triclinic CdHgGe2P3As [P1] | PET-OMat-S (machine-learned potential) | energy of formation: -0.03 eV per atom
orthorhombic WSi2C3 [Cmc21] | PET-OMat-S (machine-learned potential) | volume: 11.3 Å³ per atom
tetragonal Mn2Rh5Cu [I4/mmm] | DFT-r2SCAN (remark: not the ground state) | density of states within about 0.4 eV of the Fermi level: 1.069 states/eV per atom | spin polarisation near the Fermi level: -4.64 % | largest spin moment on one atom: 3.538 μB
Au | DFT-HSE06 | calculated band gap: 0.00 eV [experiment: band gap = 0 eV (a metal, no gap)]
triclinic C6H8O4 [P-1] | DFT (LDA) (remark: doubtful) | mean electron mass: 3.53 electron masses
tetragonal HfZr4C4As [I4/mmm] | DFT-PBEsol | volume: 14.1 Å³ per atom
orthorhombic HfVMo2N2 [Amm2] | SCAN+rVV10 | calculated band gap: 0.00 eV
trigonal W2Ru [P-3m1] | DFT-HSE06 | energy of formation: 0.24 eV per atom
Ga2Al2NSb3 [Cm] | DFT-HSE06 | energy of formation: -0.16 eV per atom
orthorhombic Hf5Pd [Cmmm] | rSCAN | density of states within about 0.2 eV of the Fermi level: 1.097 states/eV per atom
hexagonal CsGeSb [P63mc] | PBEsol+D3(BJ) | volume: 33.5 Å³ per atom
HgBe4SSe4 [R3m] | DFT-HSE06 | calculated smallest direct gap: 1.570 eV
orthorhombic CoPtNi4Si6 [Pmm2] | DFT-HSE06 | calculated band gap: 0.00 eV
monoclinic HfTi2PdNi3P4 [Pm], biaxial ε_∥ = -1%, (001) plane | MGGAC | density of states within about 0.4 eV of the Fermi level: 0.319 states/eV per atom
rhombohedral MoAgCl6 [R-3] | DFT-HSE06 (remark: doubtful: the run may have ended in a false, metastable or unconverged electronic or spin state) | largest spin moment on one atom: 1.030 μB
HfPd [P4/nmm], +3% biaxial strain in the (110) plane, other dimensions held | v2-sregTM | calculated band gap: 0.00 eV
NbSn2Te6 [C2/m] | MACE-MPA-0 (machine-learned potential) (remark: doubtful: it includes the strain energy of another functional's geometry) | energy of formation: -0.21 eV per atom
tetragonal Ti2ZrCo3 [P4/mmm] | DFT-HSE06 | density of states within about 0.2 eV of the Fermi level: 0.566 states/eV per atom
rhombohedral Sc6WO12 [R-3], under uniaxial strain of -1% in the [1-100] direction | DFT-HSE06 | calculated smallest direct gap: 4.878 eV | energy relative to the unstrained cell: 0.716 meV/atom | uniaxial stress, positive in tension: -1.836 GPa
monoclinic C10H6Ga2F4N4 [C2/m] | rVV10 | volume: 11.8 Å³ per atom
Hg2Zn5S7 [I-4m2] | SevenNet-0 (machine-learned potential) | energy of formation: -0.60 eV per atom
rhombohedral Ti3VCrN5 [R3m] | AM05 | net moment: 0.20 μB per atom
NbCoNi2Al4 [P4/mmm] | PET-OMat-S (machine-learned potential) (remark: without LO-TO splitting) | top optical phonon: 362 cm⁻¹
Cs3TaSeTe3 [R3m] | DFT-PBEsol | mean electron mass: 0.95 electron masses